DFT results

methylated amorphous SiO2 (a model of SiOCH), with 2.8 Si-CH3 and 1.4 OH per nm², carrying the product of O-H* + Ru(dmbd)(CO)3 → O-Ru(CO)3(dmbd·H)*, reaction Ru(CO)3(dmbd·H)* + H2 → RuH(CO)3* + dmbd·H2, 1.45 nm² cell, gas at 10 Pa by transition-state theory on r2SCAN+rVV10 (remark: not checked against measurements; one patch of a glass that a learned potential made; the slab may have a lower form) → Arrhenius activation energy for desorption of the gaseous product at 250 °C 0.71 eV, log10(ν_des / s⁻¹) of the gaseous product at 250 °C 17.3, log10 k_des (k_des in s⁻¹) for the gaseous product at 250 °C 10.4
β-Si3N4(0001) with 6.0 OH and 6.0 NH per nm², reaction O-H* + Ru(EtCp)(dmpd) → O-Ru(EtCp)* + Hdmpd (Ru(EtCp)(dmpd) = (2,4-dimethylpentadienyl)(ethylcyclopentadienyl)ruthenium), 1.50 nm² cell, gas at 10 Pa by transition-state theory on rev-vdW-DF2//r2SCAN+rVV10 (remark: not checked against measurements; the slab has a lower form) → Arrhenius activation energy for desorption of the gaseous product at 250 °C 1.35 eV, log10 k_des (k_des in s⁻¹) for the gaseous product at 250 °C 7.9
a-HfO2 (6.7 OH/nm²), reaction O-H* + Ru(EtCp)2 → O-Ru(EtCp)* + EtCpH (Ru(EtCp)2 = bis(ethylcyclopentadienyl)ruthenium), 1.19 nm² cell, gas at 10 Pa by transition-state theory on rev-vdW-DF2//r2SCAN+rVV10 (remark: not checked against measurements; one patch of a glass that a learned potential made) → Arrhenius activation energy for desorption of the gaseous product at 250 °C 1.20 eV, log10 k_des (k_des in s⁻¹) for the gaseous product at 250 °C 7.1
a-Al2O3 (7.2 OH/nm²), reaction C2H5S* + H* → EtSH at a full inhibitor layer of ethanethiol (bound by EtSH + OH* → C2H5S* + H2O; 4.5 per nm²), 1.11 nm² cell by transition-state theory on rev-vdW-DF2//r2SCAN+rVV10 (remark: r2SCAN+rVV10 missed its lab check on layers' densities and losses; one patch of a glass that a learned potential made; the slab has a lower form; with estimated vibrations) → Arrhenius activation energy for desorption of the gaseous product at 250 °C 0.96 eV, log10 k_des (k_des in s⁻¹) for the gaseous product at 250 °C 8.0